Computed values

crystal & space group & theory & result \\
\hline
Bi4IrO9 & R-3c & HSE06 & calculated direct band gap 1.34 eV \\
arsenic pentafluoride (AsF₅) & P6₃/mmc & HSE06 & calculated direct band gap 7.60 eV \\
Ge₂S₃F₂ & C222₁ & r2SCAN+rVV10 & calculated direct band gap 3.26 eV \\
Y2Zn2TaN5 & Cm & r2SCAN & calculated direct band gap 0.36 eV \\
NaMnScO₃ & R3m & r2SCAN+U & calculated direct band gap 2.63 eV \\
Cr₂Ge₃O₉ & C2/c & HSE06 & calculated direct band gap 4.35 eV; calculated band gap including spin-orbit coupling 4.35 eV \\
AgCd₂FeTe₄ & I-42m & HSE06 & calculated direct band gap 1.14 eV \\
CsK2LiGe2Si2 & P212121 & HSE06 & calculated direct band gap 2.01 eV; calculated band gap including spin-orbit coupling 1.95 eV \\
Y₂BiO₅ & P2₁ & r2SCAN+rVV10 & calculated direct band gap 2.09 eV \\
Mn2GeSe5 & P-1 & HSE06+D3 & calculated direct band gap 0.57 eV; mass per unit volume 5.44 g/cm3 \\
ZnMoN₂ & R3m & HSE06 & calculated direct band gap 2.48 eV \\
Ti₂Fe₃IrSi₂ & I-42d & r2SCAN & calculated direct band gap 0.36 eV \\